Compound; Case; Functional; Remark; Result
amorphous InGaZnO_x (In/Ga/Zn molar ratio 2/2/1); "Ga atom (neighbours O at 1.82, 1.82 and 1.91 Å; H at 1.54 Å; nearest metal In at 3.01 Å; 1.54 Å from the defect) at interstitial H (charge -1; as H on metal; nearest metals Ga at 1.5 Å, Ga at 2.5 Å, In at 2.6 Å, In at 3.0 Å and In at 3.1 Å)"; r2SCAN; "such values missed their lab check; a learned potential made the glass; usually not the lowest form at this charge; includes a lasting rearrangement of the glass"; "⁷¹Ga quadrupole coupling C_Q (eQV_zz/h) 26.8 MHz; quadrupolar asymmetry parameter η_Q 0.78"
amorphous indium gallium oxide with an atomic In:Ga ratio of 3:1; "Ga atom (bonded to 5 O; 2.66 Å from the defect) at an O vacancy holding two H (charge +2; as one H on metal and a hydroxyl; the missing O was bonded to 1 In and 2 Ga; nearest metals In at 1.8 Å, Ga at 1.8 Å, Ga at 2.7 Å, Ga at 2.9 Å and Ga at 3.5 Å)"; LAK on r2SCAN geometries; "such values missed their lab check; a learned potential made the glass"; ⁷¹Ga quadrupole coupling C_Q (eQV_zz/h) 14.1 MHz